Computed values

| compound | symmetry | system | functional | remark | E_vac − E_VBM [eV] |
|---|---|---|---|---|---|
| MgMn2Cl6 | C2/m | free-standing 2D crystal, 2 layers | HISS | not the ground state | 8.50 |
| Ga4AlSb5 | I-4m2 | (100) surface, 4.3 Å film | HSE | - | 5.28 |
| GaAl4P2As3 | R3m | (11-20) surface, 7.9 Å film | DFT-LDA | - | 5.61 |
| InS | R-3m | free-standing 2D crystal, 3 layers | rVV10 | - | 6.08 |
| LiMgBN2 (100) | I-4m2 | 7.6 Å film | HSE | - | 5.50 |
| CsHgTlCl6 (11-20) | P312 | 13.7 Å film | GGA-PBEsol | - | 7.34 |
| PbCdSTe (11-20) | R3m | 8.4 Å film | HSE06@PBE | - | 5.29 |
| 4H-Ge (10-11) | P63/mmc | 10.9 Å film, hydrogen-capped | HSE | - | 4.78 |
| Ca2MnBr6 | - | neutral manganese-on-calcium antisite (Mn_Ca) in a sheet, 27-atom cell | GGA-PBEsol | - | 6.13 |
| CsTlZn2Sb2 (11-20) | P-3m1 | 9.0 Å film | HSE | - | 3.86 |
| NiSnO3 | R-3 | (10-11) surface, 8.6 Å film | HSE | - | 7.57 |
| Sr3Al2O6 (101) | I4/mmm | 3.7 Å film | r²SCAN | - | 5.04 |
| In4GaNAs4 (100) | I-4 | 18.2 Å film | mBEEF | - | 5.30 |
| AuTlS2 | P4/mbm | (100) surface, 7.4 Å film | HSE | - | 5.80 |
| rutile MgF2 | P42/mnm | (110) surface, 13.1 Å film | GGA-PBEsol | - | 8.93 |
| NaCaClBr2 (100) | Cmcm | 6.2 Å film | HSE | - | 6.44 |
| ordered Cd0.8Zn0.2S | - | film with its surfaces parallel to the (010) planes, about 10 Å thick ({110} on the underlying cubic axes), with O for the outermost S | TASK | - | 5.32 |
| SrSiO3 (010) | Pna21 | 16.9 Å film | optB86b-vdW | - | 5.62 |
| Mg2ZnN2 | I4/mmm | (110) surface, 13.3 Å film | GGA-PBEsol | - | 4.37 |
| CdZn2S3 (010) | Cc | 5.9 Å film | HSE | - | 6.46 |
| Na3LiWO5 (001) | P-1 | 14.1 Å film | GGA-PBEsol | - | 4.79 |
| MgLa2SnO6 (11-20) | R-3 | 5.7 Å film | r²SCAN | - | 6.01 |
| ordered Rb0.5Li0.5Cl (100) | P4/nmm | 7.1 Å film | HSE | - | 7.21 |
| In2Ga2N3As (010) | Cm | 8.5 Å film | rMS-RPBEl | - | 4.65 |
| SnPtO4 (100) | Cmmm | 16.3 Å film | HSEsol | - | 8.11 |
| MgAg2TiSe4 (100) | I-4 | 14.8 Å film | HSE | - | 6.59 |
| Cd2HgTe3 (010) | Imm2 | 13.8 Å film | MS-PBEl | - | 5.01 |
| Ag2HfCl6 | P-31m | sheet, 1 layer | DFT-LDA | - | 7.07 |
| CaHfO3 (0001) | R-3 | 10.1 Å film | DFT-LDA | - | 4.48 |
| CsCdBiBr6 (11-20) | P312 | 14.5 Å film | HSE | - | 7.59 |
| Sc2InAlN4 (110) | P4/mmm | 4.4 Å film | r²SCAN | - | 3.94 |
| ordered Mg0.5Cd0.5S (100) | P-4m2 | 10.2 Å film | HLE17 | - | 7.46 |